Calculated properties

aminated monoclinic HfO2(001), with 3.8 bridging NH2 and 3.8 bridging OH per nm², surface Hf atom (bonded to 5 O and N, and to O of the adsorbate; 1.1 Å below the adsorbate-free surface's top heavy atom) beside intact adsorbed hexafluoroacetylacetone (enol), coverage 0.95 per nm² by r²SCAN on r²SCAN+rVV10 geometries (remark: the surface is metastable, as it has a lower form; at best metastable, as a reacted form is lower; a bond of the surface opens) → ground-state Bader charge of Hf 2.62 e, final-state partial charge on Hf from Bader analysis, including the charge of the core hole 2.75 e